Computed values

BaH4Ra (Pmc21) / hybrid DFT (HSE06) / computed band gap: 3.7 eV
HfO2: monoclinic HfO2 with 3 O added, in charge state −2, structure b6f5c7 / DFT (r2SCAN) / energy from the start: -0.59 eV
Zr3Rh4Cd2 (I4/mmm) / r2SCAN+rVV10 / density: 9.56 g/cm³ / energy above competing phases: 29 meV/atom / cohesive energy: 5.54 eV/atom / states at Fermi level: 0.53 per eV per atom
InO2Rb (R-3m) / DFT (r2SCAN) / volume: 16 Å³/atom